First-principles data

The band of the skeletal bend at C bonded to three C and Hf (mixed with the C-C stretch of CH3 bonded to C; skeletal bend at CH bonded to two C and Hf; the higher in wavenumber of 2 such; 4 modes per cell) at the reacting site after the step N-H* + Hf(MeCp)2Me(OMe) → N-Hf(MeCp)2(OMe)* + CH4 on β-Si$_{3}$N$_{4}$(0001) surface terminated with 6.0 NH$_{2}$ and 6.0 NH per nm² (1.5 nm² surface cell) was studied in rev-vdW-DF2 (remark: such values missed their lab check in r2SCAN+rVV10; the product may have lower forms; less sure, as it couples to atoms that were held), where its intensity-weighted mean harmonic frequency equals 613 1/cm.